First-principles data

ωB97M(2)//PBE0-D3(BJ) gives the gas-phase reaction SnMe3Et → SnHMe3 + C2H4 (remark: not checked against measurements) a reaction enthalpy change, ΔH<sub>rxn</sub> (298 K) of 108.5 kJ mol⁻¹.

r2SCAN+rVV10 gives a free-standing rock-salt (Fm-3m) MgO(110) slab with 10 cation layers (2 by 2 cell, each surface having taken up 3 H<sub>2</sub>O for every 50 Å²) (remark: not checked against measurements; sensitive to the arrangement of H) a mean nearest-neighbor cation–anion distance in cation layer 1 from the face with higher E<sub>vac</sub> of 2.034 Å, a mean nearest-neighbor cation–anion distance in cation layer 2 from the face with higher E<sub>vac</sub> of 2.070 Å, a mean nearest-neighbor cation–anion distance in cation layer 3 from the face with higher E<sub>vac</sub> of 2.095 Å, a mean nearest-neighbor cation–anion distance in cation layer 4 from the face with higher E<sub>vac</sub> of 2.093 Å, a mean nearest-neighbor cation–anion distance in cation layer 5 from the face with higher E<sub>vac</sub> of 2.094 Å and a mean nearest-neighbor cation–anion distance in cation layer 6 from the face with higher E<sub>vac</sub> of 2.094 Å.